Simulation summary

At the r²SCAN+rVV10 level, CoI3 (R-3, No. 148) (at 1.5 GPa) shows a relative change in volume ΔV/V0 of -6.067 %.
According to GGA-PBEsol, Ir2Si3Ge (Pm, No. 6) has an enthalpy of formation of -0.41 eV per atom.